DFT results

Formula, Case, Theory, Remark, Initial-state O 1s binding-energy shift (relative to its element's mean in the defect-free film) [eV], Initial-state O 1s binding-energy shift (relative to the same atom without the defect) [eV]
amorphous InGaZnO4, "O atom (bonded to 1 In and 3 Zn; 2.48 Å from the defect) at an O vacancy (charge +2; the missing O was bonded to 1 In and 3 Zn; nearest metals Zn at 2.0 Å, In at 2.2 Å, Zn at 2.4 Å, Zn at 2.7 Å and Zn at 3.3 Å)", DFT-r2SCAN, "not checked against measurements; a learned potential made the glass; includes a lasting rearrangement of the glass; without the cell's charged background, about 0.2 eV higher per unit of positive charge; with the core hole its sign may differ", 0.34, 0.31